Computed values

compound & space group & case & method & remark & result & experiment \\
\hline
Al$_2$NP & P3m1 & neutral P vacancy, under -2% of biaxial strain in the (0001) plane (on the ordered crystal's own axes), 36-atom cell, from the pure elements & r2SCAN & doubtful: it includes the strain energy of another functional's geometry & defect formation enthalpy ΔH$_f$ 0.96 eV & - \\
ilmenite-type MgSnO3 & R-3 & - & HSE06@PBE & - & calculated E$_g$ 4.62 eV & MgSnO3 (phase not stated): optical gap 3.38 eV (film, direct allowed, spray-deposited from 1:1 Mg:Sn solution, annealed at 500 C, Tauc plot) \\